PBEsol predicts that ordered In0.25Ga0.75P0.25Sb0.5As0.25 (space group Pmm2) has a calculated band gap E_g of 0.00 eV.
In the lab, BeO (P63mc) shows a band gap of 10.6 eV. r2SCAN0 gives BeO (space group I4/m) a calculated band gap E_g of 9.41 eV.
DD-RSH-CAM predicts that Na2LiSb (space group F-43m) has a calculated band gap E_g of 1.24 eV.
LDA predicts that Sn3Pb2Si3 (space group Amm2) (at 3 GPa) has a calculated band gap E_g of 0.00 eV.